* trigonal Te, (10-11) facet, 9.5 Å film: PBE electron affinity 4.39 eV [experiment: Te (P3121): electron affinity = 4.6 eV]
* In2ICl, 2D sheet: rSCAN electron affinity 2.84 eV
* YAl2N3 in P21/m, (100) surface, 16.7 Å film: r2SCAN electron affinity 2.80 eV
* AlPN2, 2D sheet: PBE+D3(BJ) electron affinity 4.75 eV
* monoclinic Li2CO3, (001) facet, 5.6 Å film: PBEsol electron affinity 0.98 eV
* monoclinic In2SeS in #12, 2D sheet, 2 layers: LAK electron affinity 3.65 eV
* B4 MgSe, (11-20) facet, 8.4 Å film: HSE06@PBE electron affinity 3.18 eV
* wurtzite MgTe in P63mc, (10-10) surface, 16.0 Å film: HSE06@PBE electron affinity 3.15 eV